DFT results

Formula	Symmetry	System	Theory	Remark	Result
TaWMoN3	P3m1	+1% biaxial strain in the (0001) plane	PET-MAD-S 1.6 (machine-learned potential)	-	E<sub>strained</sub> − E<sub>unstrained</sub> 3.614 meV/atom; ⟨σ<sub>∥</sub>⟩ (tension positive) 5.526 GPa
beryllium cadmium zinc sulfide (BeCd<sub>4</sub>Zn<sub>3</sub>S<sub>8</sub>)	Pm	-	LDA	-	crystal density 4.642 g/cm^3; avg. NN distance r<sub>NN</sub> 2.292 angstrom; lattice constant a 6.714 angstrom; b 3.829 angstrom; unit-cell parameter c 12.68 angstrom; cell angle beta (conventional cell) 90.50 °
intermetallic Ti<sub>2</sub>MoPt	Fm-3m	-	PET-OMAD-S (machine-learned potential)	without LO-TO splitting	maximum zone-center phonon frequency (no LO-TO splitting) 250 cm^-1
Zn2SnSe2Te	P3m1	at 1.5 GPa	PBE	-	cell volume per atom 26.4 A^3/atom
intermetallic AuPb<sub>2</sub>Sn<sub>2</sub>	Ccc2	-	PBEsol	-	theoretical band gap E<sub>g</sub> 0.00 eV
ordered NaBiS<sub>1.5</sub>Te<sub>0.5</sub>	Cm	+1.6% strain along [100], no Poisson relaxation	PBEsol+D3	-	theoretical smallest valence-to-conduction band gap at the same k-point 1.272 eV
SnGe2Si3N8	C2	-0.8% biaxial strain in the (001) plane	r2SCAN	-	distance from tin to the furthest atom in its first coordination sphere 1.984 angstrom; out-of-plane strain normal to (001) 0.510 %
NaSr<sub>2</sub>SiI	P4mm	+2% uniaxial deformation along [001]	PBEsol	without LO-TO splitting	maximum zone-center phonon frequency (no LO-TO splitting) 251 cm^-1